Q: What does rVV10 give for Hf2SeTe3 [P3m1] (on the lattice of Mo2SeTe3)?
A: The calculated band gap is 0.00 eV.

Task: estimate the LDA result for AgCuSnSe3 [Cm] (-1.5% uniaxial strain along [100]).
Answer: calculated band gap 0.00 eV

Q: What does PBEsol give for Pb5Se2Te3 [C2/m]?
A: The calculated band gap is 0.38 eV.

Q: What does HSE06@PBE give for WHfO5 [C2] (+3.6% biaxial strain in the (100) plane, other dimensions held)?
A: The calculated band gap is 3.98 eV.